Calculated properties

## unsupported (101) nanosheet comprising 6 cationic layers of t-Hf0.5Zr0.5O2 (P42/nmc), indexed on a 3.6 × 3.6 × 5.2 Å cell, Hf and Zr in alternate planes, with 2 H2O taken up on each face, doped with 1 La for Hf and 1 interstitial H per 45 Å² cell, dopants in the outermost cation layer at the face with the higher vacuum level before doping
r2SCAN on r2SCAN+rVV10 geometries results
remark: the same calculation in r2SCAN+rVV10 missed its lab check
segregation energy relative to the film center (negative if favorable): -1.551 eV per La

## Pca2_1 ZrO2 (010) slab in vacuum (6 cation layers), polarization along c, 2×1 supercell of 54 Å², unpassivated, 1 La on Zr sites plus 1 H_i, dopants at the surface cation layer
PBEsol on r2SCAN+rVV10 geometries results
remark: the same calculation in r2SCAN+rVV10 missed its lab check; the doped film is only metastable with the dopants in the middle
segregation energy relative to the film center (negative if favorable): -1.416 eV per La